First-principles data

| crystal | space group | case | method | calculated VBM–CBM gap [eV] |
|---|---|---|---|---|
| SrBa(101̄0) | P3̄m1 | 3.7-Å-thick slab | HSE06 | 0.0 |
| Ni₂NdSb₂ | P4/nmm | - | GGA-PBEsol | 0.0 |